{"formula": "rutile SnO2", "sg": "P42/mnm, #136", "case": "Zn atom occupying a Sn lattice site, lowest formation energy configuration for each q", "xc": "HSE06", "remark": "the supercell may bias an open shell's anisotropy; not checked against measurements", "change in formation energy per unit tensile biaxial strain in the (001) plane for charge state -1 with the Fermi level at the valence band maximum [meV/%]": -70, "strain sensitivity of the charged-state formation energy at the VBM, q = -1, uniaxial tensile stress along [100], signed per unit tensile strain [meV/%]": -15}
{"formula": "bare Co(0001) surface", "case": "acetic acid adsorbed, 0.84 nm² periodic slab model", "xc": "transition-state theory on rev-vdW-DF2//r2SCAN+rVV10", "remark": "this method missed its lab check on desorption", "Arrhenius activation energy for molecular desorption (250 °C) [eV]": 0.64, "150 °C rate constant for desorption as the intact molecule, as log10(k/s⁻¹)": 8.8, "250 °C rate constant for desorption as the intact molecule, as log10(k/s⁻¹)": 10.3, "350 °C rate constant for desorption as the intact molecule, as log10(k/s⁻¹)": 11.3, "450 °C rate constant for desorption as the intact molecule, as log10(k/s⁻¹)": 12.0}
{"formula": "gas-phase reaction SiH3(SMe) → SiH3 + SMe", "xc": "CCSD(T)//PBE0-D3(BJ)", "remark": "not checked against measurements", "bond dissociation enthalpy, ΔH_298 [kJ mol⁻¹]": 345.7}
{"formula": "gas-phase reaction TiI4 → TiI3 + I", "xc": "CCSD(T)//PBE0-D3(BJ)", "remark": "not checked against measurements", "298 K enthalpy of reaction [kJ mol⁻¹]": 249.1}